DFT results

DFT (PBE) gives rhombohedral Cl1 N1 Sr2 [R3̄m, #166] a formation energy from the elements of -1.44 eV per atom.
r2SCAN+U gives TlCoCl4 [P1] (remark: the magnetic order is undecided) a magnetic moment of 0.47 μB/atom.